DFT results

r2SCAN run on C2 Hf4 Si1 (Cmcm) finished: optical reflectivity R at 450 nm = 42 %, optical reflectivity R at 550 nm = 41 %, optical reflectivity R at 633 nm = 42 %, optical reflectivity R at 650 nm = 42 %
r2SCAN run on Ca2 Ir2 Sn3 (C2/m) finished: bulk modulus B_0 = 89 GPa
r2SCAN+rVV10 run on C10H8N2O7P2Sn3 (P-1) finished: first-order pressure coefficient of the electronic gap = -410 meV/GPa, calculated volumetric deformation potential of the energy gap = 5.60 eV, calculated dE_g^dir/d ln V = 5.08 eV, bulk modulus (K) = 13.7 GPa
r2SCAN run on In3 Li3 O8 Rh1 (R-3m) finished: Curie temperature T_C = 8.6 K, molecular-field ordering temperature = 11 K, Curie–Weiss θ = 11 K, bandwidth of spin-wave excitations = 7.8 meV, spin-wave stiffness = 35 meV Å², exchange constant A = 0.08 pJ/m
r2SCAN run on Ca1 La1 Pt1 Zn1 (Amm2) finished: wavelength of the reflectance dip = 510 nm, dip reflectance = 42 %
r2SCAN run on Sc3NiRu2 (Cmmm) finished: optical reflectivity R at 450 nm = 38 %, optical reflectivity R at 550 nm = 43 %, optical reflectivity R at 633 nm = 43 %, optical reflectivity R at 650 nm = 44 %
r2SCAN run on Al1 O6 Sc1 Y2 (P21/c) finished: average volume per atom = 11.2 Å^3/atom
r2SCAN run on As2 La1 O8 Y1 (I-4) finished: bulk modulus B_0 = 147 GPa
r2SCAN run on Au2 Cu3 Pt1 (Cmmm) finished: ε_2 at 0.5 eV excluding the intraband (Drude) term = 33, ε_2 at 0.75 eV excluding the intraband (Drude) term = 25, ε_2 at 1 eV excluding the intraband (Drude) term = 28, ε_2 at 1.25 eV excluding the intraband (Drude) term = 25, ε_2 at 1.5 eV excluding the intraband (Drude) term = 22, ε_2 at 2 eV excluding the intraband (Drude) term = 15
r2SCAN+rVV10 run on Ni1 P1 Rb1 S4 (I4/mcm) finished: main component V_zz of the EFG tensor at Rb = 3.08 ×10²¹ V/m², electric field gradient asymmetry η at the rubidium nucleus = 0.00, Rb quadrupolar coupling constant C_Q (absolute value) = 9.93 MHz, maximum rubidium nuclear quadrupole resonance (NQR) frequency = 4.97 MHz, main component V_zz of the EFG tensor at Ni = -19.3 ×10²¹ V/m², electric field gradient asymmetry η at the nickel nucleus = 0.05
r2SCAN run on Ca3 Cu1 Ni8 (R3m) finished: worst-axis ρ_0λ = 24.8 ×10⁻¹⁶ Ω m², spin polarization of the current = -10 %
r2SCAN+U shifted to the HSE06 gap run on Ba2MnGe2O7 (P-421m) finished: long-wavelength limit of the optical refractive index n_∞ = 1.75, ε_∞ = 3.05, refractive index at 589 nm = 1.77, optical anisotropy Δn in the long-wavelength limit = 0.022, Δn(589 nm) = 0.022, constringence = 42